Calculated properties

Rb5Nb4VO15 (space group Pm) by r2SCAN+rVV10 -> bulk modulus 57 GPa
half-Heusler BiGdPt by r2SCAN+rVV10 -> bulk modulus 99 GPa
CdPt (space group No. 123) by r²SCAN -> bulk modulus 159 GPa
chalcopyrite CuInS2 (space group I-42d) by r2SCAN+rVV10 -> bulk modulus 77 GPa; vs expt.: bulk modulus 71.1 GPa (chalcopyrite)
W4Re2BC4 (space group R-3m), no spin by r²SCAN -> bulk modulus 388 GPa
Li$_4$O$_5$Ru (space group No. 87) by r²SCAN -> bulk modulus 97 GPa
CuEuFSe (space group No. 129) by r2SCAN+rVV10 -> bulk modulus 73 GPa
Hg$_5$Pt$_3$Rb (space group No. 191) by r²SCAN -> bulk modulus 79 GPa